DFT results

bare Si(100), with buckled dimers (p(2×2)) versus amorphous Si3N4 with 4.3 NH2 and 4.3 NH per nm², initial uptake of SiH4 with no inhibitor, precursor partial pressure 10 Pa
functional: transition-state theory on rev-vdW-DF2//r2SCAN+rVV10 (no better than guessing on published processes)
remark: this method missed its lab check on sticking probabilities; first steps on ideal surfaces, not a film's selectivity; one patch of a glass that a learned potential made; the slab has a lower form; this approach missed its lab check on selectivity; uptake on Si3N4 may be too low
log₁₀ of the uptake rate on bare Si relative to that on Si3N4 (T = 400 °C): 9.9
log₁₀ of the uptake rate on bare Si relative to that on Si3N4 (T = 500 °C): 8.4